First-principles data

Crystal & Space group & Method & Single-crystal elastic constant C44 [GPa] & Poisson's ratio (Voigt–Reuss–Hill average) & Polycrystalline longitudinal sound velocity [km/s] & Transverse elastic wave velocity in the polycrystal [km/s] & Debye temperature (elastic) [K] \\
\hline
defect chalcopyrite HgGa2S4 & I-4 & PET-OMAD-S (machine-learned potential) & 31.43 & 0.260 & 3.697 & 2.107 & 247.9 \\